c-In$_2$O$_3$, Mo atom occupying an In lattice site (MoIn), In site with C2 point symmetry, q = +2, N$_{unpaired}$ = 1 | HSE06 | interatomic separation r(Mo-O) for the 2 O atoms closest to Mo 1.87 Å | harmonic molybdenum–oxygen stretch constant for the 2 closest oxygen atoms 11.0 eV/Å² | interatomic distance r(Mo–O) to the 3rd through 4th closest O atoms 1.93 Å | k$_{stretch}$(Mo–O) for the 3rd–4th nearest O 10.7 eV/Å² | Mo–O distance (5th to 6th nearest O atoms) 2.19 Å | Mo–O stretching force constant for the 5th to 6th nearest O atoms 1.2 eV/Å²